Calculated properties

compound & space group & system & theory & remark & result \\
\hline
wolframite-type MoMgO$_4$ & - & scandium substituting for molybdenum (Sc$_{Mo}$), site fraction 1/4 & LDA & - & computed energy gap between occupied and unoccupied states 0.000 eV \\
Ga$_4$V$_2$Hf & I4/mmm, tetragonal & - & GGA-PBEsol & - & enthalpy of formation -0.4 eV atom⁻¹ \\
NbRuGe & P-6m2 & (11-20) surface, 10.6 Å film & GGA-PBEsol & - & DOS within ~0.2 eV of E$_F$ 0.804 states/eV per atom \\
In$_2$ZnMg$_6$ & P-62m, hexagonal & neutral missing indium atom (V$_{In}$), periodic cell with 27 atoms & r²SCAN & - & mean outward relaxation of the nearest neighbours around the defect -0.047 Å; maximum displacement of a host atom from its unrelaxed position 0.129 Å \\
NiZrSi & P4/nmm, tetragonal & (001) surface, 19.0-Å-thick slab & LDA & - & DOS within ~0.2 eV of E$_F$ 0.583 states/eV per atom \\
PtIr$_2$Fe & - & (100)-oriented slab, t ≈ 8 Å, outermost Fe atoms replaced with Ru & r²SCAN & doubtful & net magnetization 0.2 Bohr magnetons per atom \\
Ga$_3$BNP$_3$ & Amm2, orthorhombic & neutral missing nitrogen atom (V$_{N}$), supercell size: 48 atoms, reference: pure elements & GGA-PBEsol & - & E$_f$ 2.0 eV \\
Ge$_3$Si$_8$C & Cm, monoclinic & neutral missing germanium atom (V$_{Ge}$) (next to 2 Ge and 2 Si), periodic cell with 36 atoms & GGA-PBEsol & - & DOS within ~0.4 eV of E$_F$ 0.143 states/eV per atom \\
TiCuGe & P6$_3$mc, hexagonal & - & r²SCAN & - & enthalpy of formation -0.4 eV atom⁻¹ \\
Fe$_5$O$_8$ & C2/m, monoclinic & (100) surface, 9.5-Å-thick slab & HSE12s & doubtful: this k-mesh is coarse for a metal & CBM depth below vacuum 3.0 eV \\
MnMg$_2$Se$_3$ & Imm2, orthorhombic & - & optPBE-vdW & not the ground state & net magnetization 0.8 Bohr magnetons per atom \\
Ga$_2$Pd$_3$Mg$_3$ & Cmcm, orthorhombic & - & HSE03 & - & computed electronic band gap 0.0 eV \\